Calculated properties

Formula; System; Method; Remark; Quadrupole coupling C_Q of ¹¹⁵In [MHz]
InGaZnO4 (amorphous, low density, 5.53 g/cm³); "In atom (bonded to 5 O; 1.96 Å from the defect) at an O vacancy (charge +2; the missing O was bonded to 2 In and 2 Zn; nearest metals In at 2.0 Å, Zn at 2.5 Å, In at 2.6 Å, Zn at 3.1 Å and Zn at 3.3 Å)"; LAK on r2SCAN geometries; "such values missed their lab check, which had only other elements; a learned potential made the glass; includes a lasting rearrangement of the glass"; 103